tricalcium uranate (R3̄) | DD-RSH-CAM with spin-orbit coupling | calculated band gap: 5.99 eV
Ag₂ZnSiSe₃S (Cm) | AMSET without the carriers' screening of phonons (r2SCAN's bands fitted to HSE06's, with spin-orbit coupling) | share of polar phonons in the pure crystal's scattering of electrons at 900 K: 93 % | ratio of the best axis's peak power factor with electrons at 900 K by AMSET to the worst axis's at that doping: 1.2 | peak power factor with electrons at 900 K by AMSET along the best axis: 5.8 μW/(cm K²) | conductivity with 10¹⁹ electrons per cm³ at 900 K by AMSET: 90 S/cm | mobility with 10¹⁹ electrons per cm³ at 900 K by AMSET: 56 cm²/(V s)